With r²SCAN-D4//ωB97X-D3(BJ), we obtain for the gas-phase dissociative electron attachment e⁻ + Sn(iPr)(NMe2) → Sn(NMe2)⁻ + iPr (remark: not checked against measurements) a thermochemical threshold Eth(0 K) of 1.05 eV.

With scalar-relativistic r²SCAN, we obtain for an isolated pair of neutral O atoms (lowest electronic state found) an E_HOMO at R = 0.8 Å of -1.99 eV, an E_HOMO at R = 0.9 Å of -3.59 eV, an E_HOMO at R = 1 Å of -5.10 eV and an E_HOMO at R = 1.1 Å of -6.37 eV.

Calculations on an O atom (bonded to 1 In and 2 Ga; 2.40 Å from the defect) at interstitial H (charge +1; as a hydroxyl; nearest metals Ga at 2.4 Å, In at 2.6 Å, In at 2.7 Å, In at 3.0 Å and Ga at 3.3 Å) in amorphous InGaZnO_x (In/Ga/Zn molar ratio 2/2/1) with r2SCAN meta-GGA (remark: such values missed their lab check; a learned potential made the glass; includes a lasting rearrangement of the glass) yield a ¹⁷O C_Q of 5.46 MHz and a ηQ of 0.66.

With r²SCAN with HSE06 band edges, we obtain for a chlorine interstitial defect (Cl_i) in ZnO (remark: a lower state may be missing; a charge may not be stable; the host's gap may be too narrow) a (+/0) CTL above the VBM of 1.83 eV, a (+/0) CTL below the CBM of 0.72 eV, a (0/-) CTL above the VBM of 1.99 eV and a (0/-) CTL below the CBM of 0.55 eV.

With RPBE//rev-vdW-DF2, we obtain for CH2CHCH* → CHCHCH* + H* on Co/Si-terminated CoSi2(110) an activation energy from the adsorbed reactant of 0.92 eV.

With PBE0-D3(BJ)//ωB97X-D3(BJ), we obtain for the gas-phase ion-pair formation e⁻ + Ir(Me-amd)(CO)2 → Ir(CO)2⁻ + Me-amd⁺ (rearranged) + e⁻ (Me-amd: N,N'-dimethylacetamidinato) (remark: not checked against measurements) a thermochemical threshold Eth(0 K) of 10.48 eV.

Calculations on Rh6SrAs4 (space group P-6m2) (crystal structure from r2SCAN) with DFT (PBEsol) yield an a-axis ρ₀λ figure of merit in the constant-mean-free-path approximation of 18.9 ×10⁻¹⁶ Ω m², a ρ₀λ product along c (constant mean free path approximation) of 19.1 ×10⁻¹⁶ Ω m² and a resistivity scaling figure of merit ρλ (constant-λ approximation, from orientation-averaged σ) of 19.0 ×10⁻¹⁶ Ω m².

With rev-vdW-DF2, we obtain for the sublimation 1/3 In3(C2H6Sb)3(Me)6(s) → InC4H12Sb(g) (C2H6Sb has SMILES [CH3][Sb-][CH3]) (molecular crystal, space group P21/c, 4 formula units per primitive cell) (remark: this method missed its lab check on differences between like compounds; probably too high, as the crystal has no thermal expansion or disorder; a very soft mode may overstate the entropy and pressure) a sublimation entropy ΔS_sub at 298 K and 1 bar of 234 J/(mol K).

Calculations on the reaction O-H* + HfCp2Me2 → O-Hf(C5H5)2Me* + CH4 (HfCp2Me2 = bis(cyclopentadienyl)dimethylhafnium) on a-Al2O3 with a surface OH coverage of 7.2 per nm² (1.11 nm² of surface per supercell) with rev-vdW-DF2//r²SCAN+rVV10 (remark: not checked against measurements; one patch of a glass that a learned potential made; the slab has a lower form) yield an energy change of reaction from isolated reactants to adsorbed products of -2.60 eV, an overall reaction energy, separated reactants to separated products of -2.44 eV and a gaseous product desorption energy of 0.16 eV.

With r²SCAN+rVV10, we obtain for the reaction Ru(dmpd)2 → C14H21Ru* + H* (by C-H scission; Ru(dmpd)2 = bis(2,4-dimethylpentadienyl)ruthenium) on bare TiSi2(001) in the C54 phase (1.57 nm² of surface per supercell) (remark: other bonds change too; the slab has a lower form) a dTS(C–H) of the bond cleaved in the reaction of 1.60 Å, a lower bound on the saddle-point imaginary frequency of 1044 cm-1 and a zero-point vibrational energy (ZPVE) correction to the transition-state energy vs separated reactants of -0.27 eV.

With HSE06 hybrid DFT, we obtain for an O vacancy in a stack of monoclinic HfO2(010) between TiN(001) electrodes with 7.5 more O per nm² (4.1 Å from the electrode's outer plane at interface 1, in the monoclinic HfO2, at a site bonded to 3 Hf, 9.4×10¹³ per cm²) (remark: one site in one model; the defect moves or rebonds away from this site; includes another atom's leaving its site; only metastable here; includes a wider rearrangement of the stack; only its sign was checked against measurements) an electron barrier shift (positive for an increase in effective work function) of -0.26 eV.

Calculations on gaseous RuCl2Br⁻ (quintet, anion of: bromodichlororuthenium) with ωB97X-D3(BJ) yield a ruthenium–chlorine distance (centre to ligand) of 2.338 Å, a Ru–Br interatomic distance of 2.477 Å, a Br-Ru-Cl bond angle of 120 degrees and a chlorine–ruthenium–chlorine angle of 121 degrees.

Calculations on the etch step *Hf + *OH + HCl(g) + H2O(g) → *Hf-Cl + H2O(g) + H2O(g) (HCl turning OH into H2O, with H2O as the proton's relay) on hydroxylated m-HfO2(001) (7.6 bridging OH nm⁻²) (periodic surface cell, 1.06 nm² in area) with r²SCAN+rVV10 (remark: not checked against measurements) yield an overall reaction energy, separated reactants to separated products of 0.29 eV, a reaction energy ΔE = E(separated products) − E(separated reactants), best site found of 0.08 eV and a reaction energy before product desorption, relative to the separated reactants of -1.83 eV.

Calculations on an O atom (bonded to 2 In, 1 Ga and 1 Zn; 3.94 Å from the defect) at an O vacancy holding one H (charge -1; as H on metal; the missing O was bonded to 2 In and 1 Zn; nearest metals In at 2.0 Å, In at 2.1 Å, Zn at 2.7 Å, Zn at 3.5 Å and In at 3.6 Å) in amorphous InGaZnO4 of low density (5.53 g/cm³) with r2SCAN meta-GGA (remark: not checked against measurements; a learned potential made the glass; it may ionize in a larger cell; metals trap two of the electrons, and in HSE06 such forms are almost never as stable as charge +1; without the cell's charged background, about 0.2 eV higher per unit of positive charge; with the core hole its sign may differ) yield an initial-state O 1s binding energy relative to the average for oxygen in the defect-free film of 0.18 eV and an initial-state O 1s core-level shift (CLS) from the same atom's binding energy in the pristine structure of 0.15 eV.

With transition-state theory on HSE06-D3(BJ)//r²SCAN+rVV10, we obtain for butanethiol adsorbed on amorphous MoO3 with 4.1 OH/nm² (model of the native oxide on Mo) (supercell area 1.46 nm², p_gas = 10 Pa) (remark: not checked against measurements; one patch of a glass that a learned potential made) a log10 of the equilibrium site occupancy (fraction of sites) by the intact molecule at 250 °C, neglecting reactions of -6.4.

With PBEsol on r²SCAN geometries, we obtain for the model's 48 O atoms bonded to four Hf in the amorphous HfO2 in a stack of a-HfO2 between two Ti3AlC(001) contacts (remark: atoms' shifts narrowly missed their lab check; one small model of the interface; the stack's own moments are left out; the shift's zero is unsure by a few tenths of an eV) a mean O 1s initial-state CLS with respect to the average line position 3–5.5 Å from the metal in a-HfO2 of 0.19 eV, a min. initial-state O 1s BE shift vs. the mean BE in a-HfO2, 3–5.5 Å from the metal of -0.44 eV and a highest O 1s binding energy shift in the initial-state approximation, relative to the average binding energy in amorphous HfO2 at 3–5.5 Å from the metal of 0.74 eV.

With harmonic transition-state theory on r²SCAN+rVV10//rev-vdW-DF2, we obtain for the reaction SiClF* → SiF* + Cl* on Si-terminated tetragonal WSi2(112) (remark: the same calculation in rev-vdW-DF2 missed its lab check on barriers) a log10 of the forward rate constant in s⁻¹ at 200 °C of 8.6, a log10 of the forward rate constant in s⁻¹ at 300 °C of 9.3 and a log10 of the forward rate constant in s⁻¹ at 400 °C of 9.8.

Calculations on the gas-phase reaction Rh(CH2CHCHCH2)Cp → Rh(CH2CHCHCH)Cp + H with r²SCAN-D4//PBE0-D3(BJ) (remark: not checked against measurements) yield a ΔHr(T = 298 K) of 392.3 kJ/mol.

Calculations on substitutional fluorine on the oxygen site (FO) in A-La2O3 (charge 0, spin 1/2, on the O site with 6 La at a mean 2.73 Å, about C3v symmetry, nucleus: La with 6 O at 2.33 to 2.79 Å and 1 F at 2.79 Å, 3.73 Å from the atom with the most spin, mean of 3 alike) with DD-PBE0 on HSE06 geometries (remark: hardly checked against measurements for such a metal; this charge is never the stable one; the defect's images may have set the spin's place; the orbital term is left out, and may be large; the isotropic part lacks core polarization) yield an A_iso(¹³⁹La) of -13.3 MHz and an axial component T of the ¹³⁹La A-tensor (A∥ = a_iso + 2T) of 2.85 MHz.

Calculations on GaMe3 adsorbed on hydroxylated β-Ga2O3(010), with 5.8 terminal OH and 5.8 bridging OH per nm² (molecular adsorption, coverage 0.73 nm⁻²) with r²SCAN+rVV10 yield a net Bader charge of the adsorbate of -0.04 e and an adsorption-induced change in vacuum level, ΔE_vac of 0.42 eV.

With LAK + Boltzmann transport with a constant relaxation time, we obtain for Sn3Sr (space group R-3m) (crystal structure from r2SCAN) (remark: the same calculation in r2SCAN missed its lab check on Hall coefficients for a constant mean free path) an ordinary RH (B ∥ a, B → 0, 295 K) of 9.00 ×10⁻¹⁰ m³/C, an ordinary part of the weak-field Hall coefficient at 295 K for H//c (RH < 0 if electron-like) of 5.57 ×10⁻¹⁰ m³/C and a direction-averaged ordinary low-field Hall coefficient RH at 295 K (negative for electrons) of 7.86 ×10⁻¹⁰ m³/C.

With r²SCAN molecular dynamics, we obtain for the N recoil in Si3N4 (β-Si3N4, 182-atom supercell, T = 0 K, single 24.8 eV recoil event, site not on a 3-fold axis, coordinated by 3 Si, initial velocity ≈3° from [11-20] and 60° from the vector to a bonded atom, N lying 2.5 Å along and 1.4 Å off the recoil line) a potential energy relative to the perfect crystal at 26.78 fs of 17.02 eV, a potential energy relative to the perfect crystal at 39.28 fs of 19.97 eV, a potential energy relative to the perfect crystal at 58.03 fs of 16.72 eV, a potential energy relative to the perfect crystal at 86.48 fs of 17.02 eV, a potential energy relative to the perfect crystal at 129.68 fs of 17.37 eV and a potential energy relative to the perfect crystal at 197.01 fs of 15.95 eV.

Calculations on O-vacancy defect near the interface of an amorphous HfO2 film on amorphous Al2O3 (distance to interface 2 = 3.0 Å, in a-HfO2, Hf coordination number 2) with HSE06 hybrid DFT (remark: one site in one model; this method missed its lab check) yield an isotropic hyperfine coupling constant A_iso of the 177Hf nucleus with the most spin density, charge state +1 of 455.8 MHz.

Calculations on the gas-phase ligand exchange NiCp2 + AlCl3 → NiCpCl + AlCpCl2 with r²SCAN-D4//ωB97X-D3(BJ) (remark: not checked against measurements) yield a H(TS) − H(separated reactants) at 298 K for triplet step 1 of 2 of -30.9 kJ/mol.

Calculations on the gas-phase reaction Cu(acac)(OH2) → Cu(acac) + H2O (acac: acetylacetonato) with ωB97M(2)//PBE0-D3(BJ) (remark: this method missed its lab check) yield a bond dissociation enthalpy at 298 K of 71.6 kJ/mol.

With PBE0-D3(BJ)//ωB97X-D3(BJ), we obtain for the gas-phase ion-pair formation e⁻ + SnMe2(OH)2 → SnMe2(OH)⁺ + OH⁻ + e⁻ (remark: not checked against measurements) a thermochemical threshold Eth(0 K) of 8.93 eV.

With r²SCAN + a Boltzmann size-effect model, we obtain for OsSi (space group Pm-3m) ((110)-oriented single crystal, current direction [001], completely diffuse boundary scattering at the surfaces) (remark: not checked against measurements; its bulk resistivity comes from a calculation that missed its lab check) a 295 K resistivity of a square nanowire, 5 nm × 5 nm cross-section of 24.5 micro-ohm cm, a 295 K resistivity of a square nanowire, 10 nm × 10 nm cross-section of 14.6 micro-ohm cm and a 295 K resistivity of a square nanowire, 20 nm × 20 nm cross-section of 9.57 micro-ohm cm.

With rev-vdW-DF2, we obtain for an adlayer of atomic H on Al-terminated Al3Ta(110) (1.4 nm² cell) (remark: at best metastable in rev-vdW-DF2; lies above a mixture of thinner and denser layers in rev-vdW-DF2) an electron work function at a surface coverage of 21.5 nm⁻² of 4.64 eV and an average Bader charge per adsorbate at a coverage of 21.5 nm⁻² of -0.74 e.

With LAK on r²SCAN geometries, we obtain for an O atom (bonded to 2 Ga and 2 Zn; 3.51 Å from the defect) at an O vacancy holding one H (charge -1; as H on metal; the missing O was bonded to 2 Ga and 2 Zn; nearest metals Ga at 1.1 Å, Ga at 1.7 Å, Zn at 2.5 Å, Ga at 3.2 Å and Zn at 3.4 Å) in amorphous Ga-Zn oxide (Ga:Zn = 2:1) (remark: such values missed their lab check; a learned potential made the glass; metals trap two of the electrons, and in HSE06 such forms are almost never as stable as charge +1; includes a lasting rearrangement of the glass; the sign means little, as η is near 1) a ¹⁷O C_Q of -2.23 MHz.

With ωB97M-V//ωB97X-D3(BJ), we obtain for the gas-phase ion-pair formation e⁻ + TaF5(NMe3) → TaF4(NMe3)⁺ + F⁻ + e⁻ (remark: not checked against measurements) a thermochemical threshold Eth(0 K) of 9.05 eV.

With RPBE, we obtain for Co/Co(0001), single adatom at a B-type step (remark: the same calculation in r2SCAN+rVV10 missed its lab check on metal adatoms) an adatom adsorption energy at the lower step edge, referenced to the isolated atom (negative if bound) of -3.946 eV.

With rev-vdW-DF2, we obtain for an ordered monolayer of the thiol C12H26S (R-SH → RS* + H*, R = dodecyl, H* on a surface anion) on clean GaN(10-10) surface (molecular coverage 3.04 nm⁻², 1 per periodic cell) (remark: this kind of calculation missed its lab check; such changes were mostly too negative) a vacuum level shift ΔE_vac on coating, excluding band bending of -0.14 eV.